First-principles data

- NaPaO3 (Pm-3m, no. 221): r2SCAN, harmonic highest Γ-point phonon frequency without LO-TO splitting (r2SCAN) 480 cm-1, r2SCAN imaginary soft-mode frequency (most negative value, 0 if none) -147 cm-1, frequency of the lowest-lying optic mode at the Brillouin-zone centre calculated with r2SCAN (negative when imaginary) -90.7 cm-1, maximum phonon wavenumber at the r2SCAN level 851 cm-1, r2SCAN minimum phonon frequency ω_min over cell-doubling modes (< 0 if imaginary) -147 cm-1, r2SCAN ω_tilt of the octahedra (imaginary shown as negative) -147 cm-1
- Ba2SmSbO6 (Fm-3m, no. 225): r2SCAN, harmonic highest Γ-point phonon frequency without LO-TO splitting (r2SCAN) 764 cm-1, r2SCAN imaginary soft-mode frequency (most negative value, 0 if none) -75 cm-1, frequency of the lowest-lying optic mode at the Brillouin-zone centre (r²SCAN, imaginary taken as negative) -75 cm-1, maximum phonon wavenumber at the r2SCAN level 764 cm-1, r2SCAN minimum phonon frequency ω_min over cell-doubling modes (< 0 if imaginary) 15 cm-1, r2SCAN ω_tilt of the octahedra (imaginary shown as negative) -75.4 cm-1
- KEr4Ge4 (Pnma, no. 62): r2SCAN, harmonic highest Γ-point phonon frequency without LO-TO splitting (r2SCAN) 257 cm-1, r2SCAN imaginary soft-mode frequency (most negative value, 0 if none) -35 cm-1, frequency of the lowest-lying optic mode at the Brillouin-zone centre (r²SCAN, imaginary taken as negative) 22 cm-1, maximum phonon wavenumber at the r2SCAN level 263 cm-1, r2SCAN minimum phonon frequency ω_min over cell-doubling modes (< 0 if imaginary) -35 cm-1
- Sr3Sc4O9 (R3, no. 146): r2SCAN, harmonic highest Γ-point phonon frequency without LO-TO splitting (r2SCAN) 732 cm-1, r2SCAN imaginary soft-mode frequency (most negative value, 0 if none) -16 cm-1, frequency of the lowest-lying optic mode at the Brillouin-zone centre (r²SCAN, imaginary taken as negative) 41 cm-1, maximum phonon wavenumber at the r2SCAN level 732 cm-1, r2SCAN minimum phonon frequency ω_min over cell-doubling modes (< 0 if imaginary) -16 cm-1